DFT results

* Cu3Al (P63/mmc): vdW-DF-C09 calculated band gap 0.00 eV
* BiSc5Se4 (Immm, no. 71): HSE06 calculated band gap 0.00 eV
* SnTi2(001) surface (Cmcm, no. 63), 6.6 Å film: HSE06 calculated band gap 0.00 eV
* Zr5RhZn4 (P4/mmm), (110) surface, 9.4 Å film: HISS calculated band gap 0.00 eV
* Ga2Gd(11-20) surface (P6/mmm, no. 191), 6.3 Å film: HSE06 calculated band gap 0.00 eV
* SnHgSe(11-20) surface (P3m1, no. 156), 10.3 Å film: rSCAN calculated band gap 1.15 eV
* Rh (R-3m), (0001) surface, 6.5 Å film: HSE06 calculated band gap 0.00 eV; vs measured: bulk Rh (Fm-3m): band gap 0 eV (a metal, no gap)
* BeGeSb2(110) surface (I-42d, no. 122), 6.2 Å film: PBEsol calculated band gap 0.00 eV